KRb₃Br₂Cl₂F₄ in Amm2 by hybrid DFT (HSE06) (remark: doubtful: it includes the strain energy of another functional's geometry) -> alloy formation enthalpy from the Amm2 parent compounds KRb₃Cl₄F₄ and KRb₃Br₄F₄ -6.932 meV atom⁻¹